Simulation summary

Q: What does r²SCAN+rVV10 give for B3-type GaN with cation-site occupancies of 37.5% Zn and 12.5% W (stress-free, Ga24Zn18W6N48 SQS supercell, one configuration)?
A: The mean net Bader charge of Ga is 1.65 e, the mean net Bader charge of Zn is 1.11 e, the mean net Bader charge of W is 2.44 e and the mean net Bader charge of N is -1.55 e.

Task: estimate the r²SCAN+rVV10 result for indium-doped GaN, hexagonal BN-like polymorph with planarity enforced, 16.7% cation-site doping (in-plane cell vectors of the wurtzite phase's (0001) plane scaled by 0% biaxial strain, one special quasi-random Ga40In8N48 cell).
Answer: mean net Bader charge of Ga 1.68 e, mean net Bader charge of In 1.65 e and mean net Bader charge of N -1.68 e

Q: What does r²SCAN+rVV10 give for Hf0.25Zr0.75O2:Ga (Pca2₁, 6.25% cation-site substitution, 1.56% of O sites vacant for charge balance) (stress-free, Zr23Hf7Ga2O63 SQS supercell, one configuration)?
A: The mean net Bader charge of Ga is 2.01 e, the mean net Bader charge of Zr is 2.69 e, the mean net Bader charge of Hf is 2.73 e and the mean net Bader charge of O is -1.35 e.

Q: What does r²SCAN+rVV10 give for iron-doped GaN, hexagonal BN-like polymorph with planarity enforced, 4.17% cation-site doping (stress-free, Ga46Fe2N48 SQS supercell, one configuration)?
A: The mean net Bader charge of Ga is 1.71 e, the mean net Bader charge of Fe is 1.54 e and the mean net Bader charge of N is -1.70 e.